| Crystal | Symmetry | Case | Theory | Remark | Result |
|---|---|---|---|---|---|
| reaction Mo(CH2CHCH2)Cp(CO)2* → MoCp(CO)2* + CH2CHCH2* on Mo(321) | - | - | harmonic transition-state theory on optB88-vdW//rev-vdW-DF2 | the same calculation in rev-vdW-DF2 missed its lab check on barriers; an adsorbate's ring lies on the surface, and has nearly left its metal; DFT didn't follow the whole path | decadic logarithm of the forward rate coefficient in s⁻¹ at 200 °C 7.2; decadic logarithm of the forward rate coefficient in s⁻¹ at 300 °C 8.2; decadic logarithm of the forward rate coefficient in s⁻¹ at 400 °C 8.9 |
| rutile GeO2 | #136 | Mo on the Ge site (MoGe), charge 0, spin 1, about D2h symmetry, nucleus: O with 3 Ge at 1.87 to 1.92 Å, 3.46 Å from the atom with the most spin, mean of 4 alike | r2SCAN on HSE06 geometries | in a test radical the isotropic part was over 25% off the all-electron value | a_iso(¹⁷O) -3.91 MHz; A_dip(¹⁷O) (A∥ = A_iso + 2A_dip) -0.32 MHz |
| amorphous In-Zn oxide (In:Zn = 5:1) | - | In atom (bonded to 6 O; 2.80 Å from the defect) at interstitial H (charge -1; as H on metal; nearest metals In at 1.8 Å, In at 2.1 Å, In at 2.8 Å, In at 3.1 Å and In at 3.2 Å) | HSE06 on r2SCAN geometries | such values missed their lab check, which had only other elements; a learned potential made the glass; usually not the lowest form at this charge | ¹¹⁵In quadrupolar coupling constant C_Q 182 MHz |
| beta-Ga2O3 | C2/m | Al on Ga's site next to Ge on Ga's site, charge +1, on the Ga site with 6 O at 1.94 to 2.07 Å and the Ga site with 4 O at 1.84 to 1.87 Å, atom: Ge with 4 O at 1.77 to 1.78 Å, part of the defect | r²SCAN | - | ground-state partial charge on germanium from Bader analysis 2.44 e |
| 4H-SiC | P63mc | C on Si's site next to Mg on Si's site, 4H polytype, charge 0, spin 1, on the hexagonal site of Si and the quasi-cubic site of Si, about C1 symmetry, nucleus: Si with 4 C at 1.85 to 1.88 Å, 1.85 Å from the atom with the most spin | PBEsol on HSE06 geometries | the ground state is unsure | atomic spin population (Voronoi partitioning) 0.022 electrons |
| Hf1 O2 | #29 | Sr–Ti complex (SrHf–TiHf), in its lowest form at each charge | r²SCAN | the pair may not be bound; the supercell may bias an open shell's anisotropy; not checked against measurements | lowest principal value of the defect elastic dipole, q = -4, Fermi energy at the valence-band maximum (expansion positive) 17.7 eV; elastic dipole tensor, middle principal component, q = -4, E_F at VBM, positive if the defect expands the lattice 29.7 eV; P_1 in the -4 charge state for E_F = E_v (elastic dipole principal values ordered P_1 ≥ P_2 ≥ P_3, positive for dilatation of the crystal) 36.0 eV |
| the aqueous oxidation of the Ge-Si bond of Ge(OH)2F-SiH3 (a cluster model of SiGe) by HO2⁻ | - | 3 further explicit waters, etchant at 1 mol/L, multistep oxidation | PBE0-D3(BJ)/SMD//B3LYP-D4 | this method missed its lab check; no saddle was found, so a constrained structure stands in for it | activation free energy from the separated reactants to the first transition state (Ge–O bond formation) at 25 °C 8.9 kJ mol⁻¹ |
| gas-phase abstraction Rh(MeCp)(chd) + Br → Rh(cyclo[C(CH2)CHCHCHCH])(chd) + HBr | - | chd: 1,3-cyclohexadiene | transition-state theory with Eckart tunneling on ωB97M-V//ωB97X-D3(BJ) | not checked against measurements | log10 per-collision reaction probability (HPL, 100 °C) -4.5; log10 per-collision reaction probability (HPL, 200 °C) -4.3; log10 per-collision reaction probability (HPL, 300 °C) -4.2; log10 per-collision reaction probability (HPL, 400 °C) -4.1 |
| silicon (100) surface in the 2×1 reconstruction with one chlorine atom at each end of every dimer | - | etch step (*Si)2(*SiCl)SiCl + HCl(g) → (*Si)2SiCl2 + *SiHCl (HCl breaking the Si-Si dimer bond; doped with As; As in place of a subsurface Si, two bonds from the site), 1.18 nm² cell | RPBE//r2SCAN+rVV10 | not checked against measurements; a state is metallic, and so sensitive to the k-mesh; for very heavy doping, and the dopant's effect is uncertain by about 0.1 eV | reaction energy from separated reactants to product 0.91 eV |
| amorphous phase of In-Ga-Zn-O with 1:3:6 cation stoichiometry | - | O atom (of a hydroxyl; neighbours Zn at 2.02 Å (which has 4 O), Ga at 2.10 Å (5 O), Zn at 2.28 Å (3 O); H at 0.967 Å; 0.97 Å from the defect) at interstitial H (charge -1; as a hydroxyl; nearest metals Zn at 2.3 Å, Zn at 2.5 Å, Ga at 2.6 Å, Ga at 2.6 Å and Zn at 2.7 Å) | r²SCAN | not checked against measurements; a learned potential made the glass; it may ionize in a larger cell; metals trap two of the electrons, and in HSE06 such forms are almost never as stable as charge +1; without the cell's charged background, about 0.2 eV higher per unit of positive charge; with the core hole its sign may differ | initial-state oxygen 1s core-electron binding energy minus its mean value in the film without defects 0.55 eV; ΔE_B(O 1s, initial state) with respect to the same site in the defect-free cell 0.72 eV |
| Zn4SeS3 | P-43m | Nb on Zn's site, an ordered alloy | HSE | less sure for a partly filled d or f shell; a charge may not be stable; the host's gap may be too narrow | (2+/3+) level relative to the valence band maximum 0.16 eV; (2+/3+) level's depth below the conduction band minimum 2.87 eV |
| cubic GaP | - | Si on the P site (SiP), charge 0, spin 1/2, about Cs symmetry, nucleus: Si with 4 Ga at 2.36 to 2.45 Å, part of the defect and with the most spin | PBEsol on HSE06 geometries | probably depends on the cell's size; sensitive to the k-mesh; the isotropic part lacks core polarization | ²⁹Si Fermi contact term -10.4 MHz; axial component b of the ²⁹Si hyperfine tensor (A∥ = a + 2b) -17.0 MHz |
| the aqueous oxidation of the Si-C bond of Si(OH)2F-CH2SiH3 (a cluster model of SiC or SiCO) by H2O2 with F⁻ | - | 3 further explicit waters, etchant at 1 mol/L, its parts already together, multistep oxidation | ωB97M-V/SMD//B3LYP-D4 | this method missed its lab check | electronic energy of the entrance-channel complex relative to the separated-reactant asymptote -53.3 kJ mol⁻¹; electronic energy of TS1 (Si–O bond formation and H transfer) relative to the separated reactants -17.8 kJ mol⁻¹; electronic energy ΔE of the addition intermediate referenced to the free reactants -23.8 kJ mol⁻¹; electronic energy of the product complex relative to the isolated reactants -364.2 kJ mol⁻¹ |
| wurtzite GaN | #186 | Mg–vacancy complex (MgGa–VN), net spin 1 μB at charge +1 and 0 μB at charge 0 | r²SCAN | one charge is never the lowest (negative U) | generalised configuration coordinate offset ΔQ between the +1 and 0 charge states 3.44 amu^½ Å; maximum ionic displacement between the +1 and 0 charge states 0.25 Å |
| gaseous Bi(OtBu) | - | name: (tert-butoxo)bismuth | binary-encounter-Bethe (BEB) theory on Hartree-Fock orbitals with an ωB97M-V threshold | this method missed its lab check | peak electron-impact total ionization cross section (TICS) 16.7 Å² |
| amorphous phase of In-Ga-Zn-O with 2:1:1 cation stoichiometry | - | Zn atom (bonded to 4 O; 3.38 Å from the defect) at an O vacancy (charge 0; the missing O was bonded to 1 In and 2 Ga; nearest metals In at 1.6 Å, Ga at 1.7 Å, Ga at 2.2 Å, Zn at 3.4 Å and Zn at 3.5 Å) | HSE06 on r2SCAN geometries | such values missed their lab check; a learned potential made the glass | ⁶⁷Zn quadrupolar coupling constant C_Q 24.8 MHz |
| one sulfur atom on free-standing monolayer hexagonal BN with a B monovacancy whose 3 surrounding atoms are replaced by O | - | - | RPBE-D3(0) on r2SCAN+rVV10 geometries | r2SCAN+rVV10 missed the one such barrier measured; bonds of the sheet break open; the atom probably desorbs more easily than it passes; partly strain, at r2SCAN+rVV10's lattice constant | penetration barrier through the sheet from the landing site 2.25 eV |
| SiMe3(NHSiMe3) adsorbed on hydroxylated hexagonal La2O3(0001), with 10.0 OH per nm² | - | coverage 0.83 per nm², intact | HSE06-D3//r2SCAN+rVV10 | not checked against measurements; one of several forms of this termination; the surface is metastable, as it has a lower form; a bond of the surface opens | adsorption energy E_ads (negative = exothermic) -1.36 eV |
| Hf1 O4 Zr1 | #7 | Ag on the Hf site (AgHf), polar orthorhombic phase, Hf and Zr in alternate (001) planes, charge 0, spin 1/2, about C1 symmetry, nucleus: Hf with 8 O at 2.04 to 2.69 Å, 2.69 Å from the atom with the most spin | HSE | - | atomic spin population (Voronoi partitioning) -0.009 electrons; p contribution to the site's PAW-sphere spin magnetisation -0.001 electrons; d contribution to the site's PAW-sphere spin magnetisation -0.008 electrons |
| fully dehydroxylated, siloxane-bridged α-quartz SiO2(0001) following uptake of 7.0 HCl/nm² on the clean surface | - | removal of one surface atom as H2O(g), 1.44 nm² cell | rev-vdW-DF2//r2SCAN+rVV10 | not checked against measurements; a rebuilt layer, which a real surface needn't reach; an upper bound | ΔE_rem (minimum over sites found, any ligands supplied by the surface) 0.81 eV |
| adsorbate-free Ag(111) | - | Cl atom (in ClMoO2; bonded to Mo) of the adsorbed product of the step MoO2Cl2 → MoO2Cl* + Cl*, coverage 0.87 per nm² | r2SCAN on r2SCAN+rVV10 geometries | the product may have lower forms | Bader effective charge of chlorine in the ground state -0.51 e; net Bader charge of the core-ionized chlorine atom, core-hole charge included 0.03 e; ΔN_Bader of the adsorbate (core-hole state minus ground state, overestimates charge transfer) 0.81 |
| non-crystalline In-Ga oxide of metal composition In:Ga = 1:1 | - | In atom (neighbours O at 2.18, 2.19, 2.22, 2.23 and 2.37 Å; H at 1.76 Å; nearest metal Ga at 3.11 Å; 1.76 Å from the defect) at interstitial H (charge -1; as H on metal; nearest metals In at 1.8 Å, Ga at 2.9 Å, Ga at 3.0 Å, Ga at 3.2 Å and Ga at 3.3 Å) | r2SCAN ΔSCF | not checked against measurements; a learned potential made the glass; usually not the lowest form at this charge; without the cell's charged background, about 0.2 eV higher per unit of positive charge | core-electron binding energy shift ΔCEBE of In 3d from the In mean in the defect-free film -0.67 eV |
| non-crystalline Al2O3 layer over a non-crystalline InGa3Zn2O8 underlayer | - | O atom (bonded to 1 Al at 1.74 Å, 1 Zn at 1.97 Å and 1 In at 2.18 Å; 3.1 Å from the defect's centre; 2.0 Å into the amorphous InGa3Zn2O8 from the interface) at an O vacancy with added S (charge 0; 0.6 Å into the amorphous Al2O3 from the interface) in a stack | PBEsol ΔSCF on HSE06 geometries | atoms' shifts narrowly missed their lab check; one small model of the interface; includes a wider rearrangement of the stack | defect-induced shift in the O 1s binding energy of the same atom 0.28 eV; O 1s initial-state shift referenced to the same atom without the defect 0.40 eV; contribution of final-state screening to the oxygen 1s XPS shift compared with the same atom without the defect -0.12 eV |
| Pd2 Si1 | #189 | K diffusion via vacancies, on Pd's site, paired with a vacancy of Pd, rich limits set by the pure elements or spontaneous vacancies, ignoring other compounds | r²SCAN | this method missed its lab check; diffusion in real samples may be far faster | activation energy of diffusion with equilibrium vacancies, Pd-rich 2.31 eV; activation energy of diffusion with equilibrium vacancies, Si-rich 1.27 eV |
| the reaction SiH2Cl2* → SiHCl2* + H* on Si-terminated NbSi2(10-12) precovered with 5.2 I per nm² | - | 1.53 nm² cell | harmonic transition-state theory on rev-vdW-DF2 | this method missed its lab check on clean surfaces' barriers; the surface itself rearranges; the layer rearranges into a higher form than its reference, and a lower one may exist; the barrier may be far too high, as the top wasn't joined to the reactant; no saddle, as the path falls straight to the products | decadic logarithm of the forward rate coefficient in s⁻¹ at 200 °C 7.6; decadic logarithm of the forward rate coefficient in s⁻¹ at 300 °C 8.2; decadic logarithm of the forward rate coefficient in s⁻¹ at 400 °C 8.7 |
| reaction HI* → H* + I* on Ru/Si-terminated CsCl-type RuSi(110) precovered with 5.1 I per nm² | - | 0.97 nm² cell | RPBE//rev-vdW-DF2 | the layer rearranges into a higher form than its reference, and a lower one may exist | activation energy of the reverse reaction from the separately adsorbed products 0.50 eV |
| W(CO)6-adsorbed hydroxylated bixbyite In2O3 (111) surface, 3.4 bridging OH groups/nm² | - | coverage 0.56 per nm², intact | RPBE-D3//r2SCAN+rVV10 | not checked against measurements; a bond of the surface opens | adsorption energy E_ads (negative = exothermic) -0.35 eV |
| amorphous In-Ga-Zn oxide (In:Ga:Zn = 1:2:1) | - | O atom (bonded to 1 In and 2 Ga at 1.82 to 2.05 Å), defect-free, quenched sample 7 | r²SCAN | such values missed their lab check; a learned potential made the glass | ¹⁷O quadrupolar coupling constant C_Q 3.84 MHz; EFG asymmetry parameter η 0.73 |
| H-adatom-decorated Cr_Mo in isolated 1L 2H-MoTe2 | - | - | r2SCAN+rVV10 | - | lowest-energy charge state for a mid-gap Fermi level 0.00 e |
| bixbyite Dy2O3 | - | K on the Dy site (KDy), on the 8a site with 6 O neighbours at a mean 2.28 Å | r2SCAN with HSE06 band edges + a polaron self-interaction correction | - | ZPL energy for electron capture by the -1 charge state 3.99 eV; lattice relaxation energy for electron capture by the -1 charge state 1.04 eV; mean energy of the phonons coupled to electron capture by a center of charge -1 45 meV; Huang–Rhys factor (lower bound) for electron capture in the -1 charge state 22.9; classical barrier for electron capture by multiphonon emission at a center of charge -1 2.10 eV; emission FWHM at 300 K for electron capture in charge state -1 0.61 eV |
| Ge(111):H, one H on each top Ge atom, after substituting F for 7.2 H per nm² | - | reaction H(surface) + 1/2 F2(g) → F(surface) + 1/2 H2(g), 1.25 nm² cell | rev-vdW-DF2//r2SCAN+rVV10 | r2SCAN+rVV10 missed its lab check on metals | mean energy change of the reaction on going from zero to this coverage -2.99 eV |
| non-crystalline ZnSnO3 | - | reaction Sn-O + H2O → Sn-OH + H-O of one molecule with one Sn-O bond, at one 2.02 Å bond picked for a low transition state, with the attacked Sn bonded to 5 O, and the leaving O to 1 Zn and 2 Sn at angles of 117° and 141° to the bond, at the transition state | r2SCAN+rVV10 | a learned potential made the glass; other bonds change too | Bader atomic charge Q of the attacked tin centre 2.52 e; Bader charge on the leaving O atom -1.30 e; net Bader charge on the reacting molecule's O -1.30 e; Bader charge of the transferred hydrogen 0.64 e |